## Mo2C [Fd-3m], on the lattice of Ti2C
RPBE results
electronic density of states near the Fermi level (within about 0.4 eV): 0.617 states/eV per atom